Calculated properties

formula, symmetry, system, theory, remark, result
the gas-phase dissociative electron attachment e⁻ + MoOClI → MoOI + Cl⁻, -, -, CCSD(T)//ωB97X-D3(BJ), not checked against measurements; some of this molecule's thresholds have a large triples correction, 0 K thermochemical threshold energy 0.88 eV
the gas-phase dissociative ionization e⁻ + SnS → Sn⁺ + S + 2 e⁻, -, -, B2GP-PLYP-D3(BJ)//ωB97X-D3(BJ), not checked against measurements, 0 K thermochemical threshold energy 11.93 eV
pair of neutral Rb and Y atoms in vacuum, -, lowest electronic state found, scalar-relativistic r2SCAN, -, energy of the HOMO with the atoms 2.2 Å apart -2.64 eV; energy of the HOMO with the atoms 2.4 Å apart -2.74 eV; energy of the HOMO with the atoms 2.6 Å apart -2.74 eV; energy of the HOMO with the atoms 2.8 Å apart -2.64 eV; energy of the HOMO with the atoms 3 Å apart -2.51 eV; energy of the HOMO with the atoms 3.25 Å apart -2.34 eV
HfF4 (100) surface, -, "reaction Hf(HCOO)4* → Hf vacancy + Hf(HCOO)4(g) at a top Hf atom (originally bonded to 6 F), 1.52 nm² cell", rev-vdW-DF2//r2SCAN+rVV10, not checked against measurements; a state may be metastable, desorption energy (E_des) of the etch product 3.65 eV
gas-phase ion-pair dissociation e⁻ + GeCl(NH2)3 → Ge(NH2)3⁺ + Cl⁻ + e⁻, -, -, PBE0-D3(BJ)//ωB97X-D3(BJ), not checked against measurements, 0 K thermochemical threshold energy 6.76 eV
Pt2Si, I4/mmm, interstitial Pt, RPBE + transition-state theory with r2SCAN vibrations, the same calculation in r2SCAN missed its lab check on diffusion in compounds, "lg D of the defect itself, ⊥ c, 300 °C, D in cm² s⁻¹ -8.0"
RhCl(PF3)2* → Rh(PF3)2* + Cl* on Rh(111) precovered with 2.5 Cl/nm², -, 1.57 nm² cell, harmonic transition-state theory on r2SCAN+rVV10//rev-vdW-DF2, "the same calculation in rev-vdW-DF2 missed its lab check on clean surfaces' barriers; the slab's lower magnetic state isn't used; may be too fast, as any rise to the separated fragments isn't counted", "log10 of the reactive sticking coefficient at 300 °C, neglecting site blocking by the layer 0.0"
"CuInP2S6 (monolayer, structure type CuInP2S6)", -, "at -1% biaxial strain, in a form with the mobile ion in the middle plane, moved towards the other metal, on the polar form's lattice", DFT (LDA), not checked against measurements, relative energy with respect to the polar structure 189.61 meV per 10-atom cell
"clean (010)-oriented NiSi surface (Pnma convention, b shorter than a and c)", -, "F atom (bonded to W, and to Si of the surface; F-W 2.13 Å, F-surface Si 1.83 Å) of intact adsorbed WF6, coverage 0.89 per nm²", RPBE ΔSCF on r2SCAN+rVV10 geometries, "its lab check passed, but had no case like this; the thin slab distorts; the surface is metastable, as it has a lower form; partly dissociated, with a bond stretched by over 18%; at best metastable, as a reacted form is lower", F 1s core-level binding energy relative to E_F (calibrated against one experimental peak) 684.98 eV
a-InZnO (In:Zn = 1:3), -, "O atom (bonded to 3 In; to 4 In without the defect; 2.74 Å from the defect) at an O vacancy holding two H (charge 0; as two H on metals; the missing O was bonded to 2 In and 2 Zn; nearest metals Zn at 1.9 Å, Zn at 2.3 Å, In at 2.4 Å, In at 2.6 Å and Zn at 2.7 Å)", HSE06 on r2SCAN geometries, such values missed their lab check; a learned potential made the glass; includes a lasting rearrangement of the glass, ¹⁷O NMR quadrupolar coupling parameter C_Q -4.51 MHz
NiAl(110) with 6.5 Cl per nm² on its terrace, -, "etch step *AlCl2 + *Cl → AlCl3(g) (the Al is an adatom, and takes Cl from the terrace), 0.92 nm² cell", rev-vdW-DF2//r2SCAN+rVV10, not checked against measurements, product desorption energy 1.55 eV; desorption energy of the gas-phase product from its most stable adsorbed configuration found 1.99 eV
layer of Me-amd* on Ru(10-11), -, "1.59 nm² cell, Me-amd: N,N'-dimethylacetamidinate", optB88-vdW//rev-vdW-DF2, "not checked against measurements; at best metastable in rev-vdW-DF2; a forced packing, past saturation", "average formation energy per adsorbate at a coverage of 5.0 nm⁻², relative to gas-phase CH4, NH3 and H2 4.23 eV"
surface reaction cyclo[CCCHCHCH]* → CHCHCHCC* on a RuAl(100) surface terminated by Al, -, -, RPBE//rev-vdW-DF2, not checked against measurements, ΔE_r (each adsorbed species calculated separately) 1.35 eV
tetragonal (P4mm) BaTiO3(001) sandwiched between short-circuited Al(001) electrodes, -, "16 cation planes thick, ending in TiO2 below and BaO above, fcc Al strained to fit the film, abrupt single-domain model, polarized away from the top interface", r2SCAN+rVV10, "the same calculation in HSE06 missed its lab check; an electrode reconstructed; carriers spilled into the film in r2SCAN+rVV10, so barriers and fields reflect a pinned band edge, not the interface", n-type Schottky barrier with polarisation pointing away from the interface -0.41 eV; electron barrier height for polarization directed toward the interface -0.12 eV; hole Schottky barrier height with polarization pointing away from the interface 2.63 eV; hole Schottky barrier height with polarization pointing toward the interface 2.34 eV
"hydroxylated ZrO2(-111) in the monoclinic phase, with 4.5 bridging OH/nm²", -, "bis(ethylcyclopentadienyl)ruthenium adsorbed on a full inhibitor layer of 3-hexyne (bound by hexyne + H* → C6H11*; 3.0 per nm²), 1.33 nm² cell", transition-state theory on rev-vdW-DF2//r2SCAN+rVV10, not checked against measurements; with estimated vibrations, "150 °C rate constant for desorption as the intact molecule, as log10(k/s⁻¹) 11.9"
amorphous-phase InGaZnO4, -, "O atom (bonded to 1 In, 1 Ga and 1 Zn; 2.72 Å from the defect) at an O vacancy holding one H (charge +1; as H on metal; the missing O was bonded to 1 In, 1 Ga and 1 Zn; nearest metals Ga at 2.0 Å, In at 2.3 Å, Zn at 2.5 Å, Ga at 2.8 Å and Ga at 3.2 Å)", LAK on r2SCAN geometries, such values missed their lab check; a learned potential made the glass, ¹⁷O NMR quadrupolar coupling parameter C_Q 5.79 MHz